Task: estimate the PET-OMAD-S (machine-learned potential) result for Mg substituting for In in TlIn (space group R-3m) (1 in 16).
Answer: substitution energy -0.08 eV

Task: estimate the SevenNet-0 (machine-learned potential) result for Cu substituting for Cd in zinc-blende CdTe (space group F-43m) (1 in 16).
Answer: substitution energy 0.80 eV

Task: estimate the PBE result for Nb substituting for W in WMoGe2Si2 (space group P4mm) (1 in 4).
Answer: substitution energy -0.81 eV

Task: estimate the PET-MAD-S 1.6 (machine-learned potential) result for the Si<sub>Al</sub> defect (site 1 of 4) in CuAl<sub>7</sub> (space group C2/m) (1 out of 21).
Answer: substitution energy 0.53 eV

Task: estimate the PBE+D3(BJ) result for the B<sub>Si</sub> defect in CdSiCTe (space group P3m1) (1 out of 9) (remark: doubtful: it includes the strain energy of another functional's geometry).
Answer: substitution energy 0.09 eV

Q: What does r²SCAN give for the I<sub>Te</sub> defect (next to 1 Cd and 3 Hg) in HgCd<sub>2</sub>STe<sub>2</sub> (space group P3m1) (1 out of 8) (remark: doubtful)?
A: The substitution energy is 0.21 eV.

Q: What does SevenNet-0 (machine-learned potential) give for Hf substituting for Nb in Nb (space group Im-3m) (1 in 32)?
A: The substitution energy is 0.25 eV.

Task: estimate the r²SCAN result for the La<sub>Mn</sub> defect in MnZnO<sub>3</sub> (space group R32) (1 out of 8) (remark: doubtful: it includes the strain energy of another functional's geometry).
Answer: substitution energy -1.14 eV

Q: What does RPBE+D3 give for the Ga<sub>Al</sub> defect in wurtzite AlP (1 out of 18) (remark: doubtful: it includes the strain energy of another functional's geometry)?
A: The substitution energy is 0.47 eV.

Task: estimate the MACE-MPA-0+D3(BJ) (machine-learned potential) result for the C<sub>B</sub> defect (site 1 of 4) in B<sub>12</sub>AsP (space group R3m) (1 out of 48).
Answer: substitution energy 1.63 eV

Q: What does PBEsol give for the As<sub>N</sub> defect (site 3 of 3) in Ti<sub>3</sub>CN<sub>2</sub> (space group P-1) (1 out of 12) (remark: doubtful: two programs disagree under PBEsol)?
A: The substitution energy is 5.24 eV.

Q: What does PBEsol give for Sn substituting for Al (next to 8 Rh) in IrRh4Al5 (space group P4/m) (1 in 15)?
A: The substitution energy is 2.13 eV.

Q: What does PBEsol give for the S<sub>As</sub> defect (next to 4 Ga) in InGa<sub>2</sub>As<sub>3</sub> (space group Cm) (biaxially strained by +0.8% in the (10-10) plane ({211} in cubic notation), substituted fraction 1/12) (remark: doubtful)?
A: The substitution energy is -0.01 eV.

Task: estimate the PBEsol result for As substituting for P in NbP (space group I41md) (under -2% of biaxial strain in the (001) plane, 1 in 18) (remark: doubtful: it includes the strain energy of another functional's geometry).
Answer: substitution energy 0.94 eV

Q: What does LAK give for Se substituting for Br (site 2 of 2) in CsBrF4 (space group C2/m) (1 in 4) (remark: doubtful: it includes the strain energy of another functional's geometry)?
A: The substitution energy is -1.75 eV.

Q: What does r²SCAN give for Co substituting for Au in MnFeAuAl (space group F-43m) (1 in 8) (remark: doubtful: it includes the strain energy of another functional's geometry)?
A: The substitution energy is 0.19 eV.

Q: What does r2SCAN+D3(BJ)-ATM give for the As<sub>Se</sub> defect in beta-InSe (1 out of 16) (remark: doubtful: it includes the strain energy of another functional's geometry)?
A: The substitution energy is 1.77 eV.

Task: estimate the r²SCAN result for a vanadium-on-Ti substitution in Ba<sub>2</sub>TiRuO<sub>6</sub> (space group Fm-3m) (1 out of 4) (remark: doubtful).
Answer: substitution energy 2.05 eV

Q: What does r2SCAN+SOC give for the As<sub>Si</sub> defect (site 1 of 3) in ordered PtNi<sub>3</sub>Ge<sub>0.5</sub>Si<sub>1.5</sub> (space group Pm) (1 out of 6) (remark: doubtful: it includes the strain energy of another functional's geometry)?
A: The substitution energy is 1.16 eV.

Task: estimate the MACE-MPA-0 (machine-learned potential) result for the Sc<sub>Zr</sub> defect in tetragonal ZrO<sub>2</sub> (1 out of 8).
Answer: substitution energy 1.69 eV

Task: estimate the rev-vdW-DF2 result for the Al<sub>Ge</sub> defect in Ge<sub>2</sub>As<sub>2</sub>Te<sub>5</sub> (space group P-3m1) (1 out of 8) (remark: doubtful).
Answer: substitution energy -0.35 eV

Q: What does r²SCAN give for the Nb<sub>W</sub> defect in hexagonal WSi<sub>2</sub> (space group P6<sub>2</sub>22) (1 out of 9)?
A: The substitution energy is -0.96 eV.

Task: estimate the PBE result for the W<sub>Ta</sub> defect in Ta<sub>2</sub>NbAl<sub>9</sub> (space group Fmmm) (1 out of 6).
Answer: substitution energy 0.75 eV

Task: estimate the PBEsol result for the Si<sub>Al</sub> defect (site 1 of 2) in InGaAlP<sub>3</sub> (space group P3m1) (1 out of 6).
Answer: substitution energy 1.72 eV